Calculated properties

B4P2AsSb (R3m), at 12 GPa by PBEsol -> ΔV/V -7.106 %
BaCaAu2Ag2 (P-3m1), at 4 GPa by r2SCAN -> ΔV/V -6.696 %
ordered CdS0.2Se0.6Te0.2 (R3m), at 4 GPa by HSE06 -> ΔV/V -6.755 %
GeO (Imm2), at 1 GPa by r2SCAN+rVV10 (remark: doubtful) -> ΔV/V -7.768 %